According to HSE06 hybrid DFT, an O vacancy near the interface of orthorhombic Hf0.5Zr0.5O2(100) on amorphous SiO2 (4.4 Å into the amorphous SiO2 from interface 1, at a site bonded to 2 Si) (remark: one site in one model; not converged with the cell's size; this method missed its lab check) has an effective electron correlation energy, U_eff, of the defect in charge state +1 of -0.04 eV.